First-principles data

4H-CSi, C self-interstitial adjacent to an Al dopant on a Si site (C(i)–Al(Si)), 4H, q = +3, Si site (4 × C at 1.88–1.89 Å)
functional: r2SCAN meta-GGA
remark: such values missed their lab check; the frozen core may make Si's shifts 10 to 20% too large
initial-state Si 2p binding-energy shift from the perfect crystal (mean over 2 atoms 3.0 Å from the defect's centre): 1.50 eV
initial-state Si 2p binding-energy shift from the perfect crystal (one atom 3.1 Å from the defect's centre): 2.15 eV
initial-state Si 2p binding-energy shift from the perfect crystal (mean over 2 atoms 3.2 Å from the defect's centre): 1.56 eV
initial-state Si 2p binding-energy shift from the perfect crystal (mean over 2 atoms 3.3 Å from the defect's centre, the lower in value of 2 sorts there): 1.10 eV
initial-state Si 2p binding-energy shift from the perfect crystal (one atom 3.3 Å from the defect's centre, the higher in value of 2 sorts there): 1.59 eV